Computed values

clean amorphous HfO2, tricarbonyl(trimethylenemethane)ruthenium adsorbed, 1.19 nm² cell
functional: r²SCAN+rVV10
remark: one patch of a glass that a learned potential made; the adsorbed molecule has a nearly broken bond
change in the cell's dipole moment on adsorption (positive if its positive end points outward): 0.31 e Å
zero-point vibrational energy correction to E_ads: -0.02 eV
entropy change on adsorption (harmonic approximation, 250 °C, 1 bar): -203 J/(mol K)